First-principles data

formula  system  method  Sc-Cl distance (bond that the reaction breaks) [Å]  Sc-Cl Mayer bond order (bond that the reaction breaks)  H-O distance (bond that the reaction breaks) [Å]  H-O Mayer bond order (bond that the reaction breaks)  Sc-O distance (bond that the reaction forms) [Å]  Sc-O Mayer bond order (bond that the reaction forms)
reactant adduct in the vapor-phase protolysis step Sc(CH3O)Cl2 + CH3OH → Sc(CH3O)2Cl + HCl  singlet  ωB97X-D3(BJ)  2.34  0.93  0.97  0.94  2.18  0.31